Simulation summary

Within RPBE//r2SCAN+rVV10, the reaction Ga(CH3)2* → GaCH3* + CH3(g) (desorption of a radical) at a surface P atom on otherwise clean GaP(110) (1.25 nm² cell) (remark: not checked against measurements) is found to have a desorption energy of 1.96 eV.